Computed values

Crystal & Space group & Theory & Theoretical E$_g$ [eV] & experimental value \\
\hline
tetragonal CsLuO$_2$ & I$\bar{4}$2d, tetragonal & hybrid DFT (HSE06) & 4.62 & - \\
K3NaO2 & P-4m2 & hybrid DFT (HSE06) & 3.02 & - \\
rhombohedral Cu$_3$ScS$_3$ & R$\bar{3}$, rhombohedral & DD-r2SCANH with spin-orbit coupling & 1.92 & Cu3ScS3 (trigonal, P-3): band gap 1.86 eV (thermal gap from conductivity) \\
NaSc2InSe4 (sodium scandium indium selenide) & C2/m & HSEsol & 1.41 & - \\